ordered Mg0.75Zn0.25O (space group C2/m), neutral magnesium vacancy defect (Vac_Mg) (site 1 of 2), 32-atom supercell, elemental reference states
functional: DFT (PBEsol)
defect formation energy: 7.57 eV